First-principles data

1. the reaction Ir(CH2CHCH2)* + O* → Ir* + CH2CH(CH2)O* on Ir(100): rev-vdW-DF2 (remark: this method missed its lab check; the saddle is only one stage's, and another may be higher; DFT didn't follow the whole path; an earlier saddle may be higher) E_a relative to separately adsorbed reactants 1.27 eV
2. reaction Rh(MeCp)(chd)* + H* → Rh(chd)* + MeCpH* on Rh(100), MeCpH: 1-methylcyclopentadiene, chd: 1,3-cyclohexadiene: RPBE//rev-vdW-DF2 (remark: an adsorbed state has a lower form, perhaps behind a barrier; the path may rise further; only an estimate, as no saddle converged) E_a relative to separately adsorbed reactants 0.27 eV
3. reaction Ru(PhEt)(chd)* + O* → Ru(PhEt)* + cyclo[CH(O)CH2CH2CHCHCH]* on Ru(0001) precovered with 5.0 O per nm², 1.59 nm² cell, PhEt: ethylbenzene, chd: 1,3-cyclohexadiene: RPBE//rev-vdW-DF2 (remark: the barrier may be too high, as the path starts above the reactants' lowest state; the path may rise further; only an estimate, as no saddle converged) E_a relative to separately adsorbed reactants 2.85 eV
4. reaction MoCp(CO)2(NO)* + O* → Mo(CO)2(NO)* + cyclo[CH(O)CHCHCHCH]* on Mo(321) precovered with 10.8 O per nm², supercell area of 1.67 nm²: RPBE//rev-vdW-DF2 (remark: the surface itself rearranges; the layer rearranges into a higher form than its reference, and a lower one may exist; only an estimate, as no saddle converged) E_a relative to separately adsorbed reactants 5.19 eV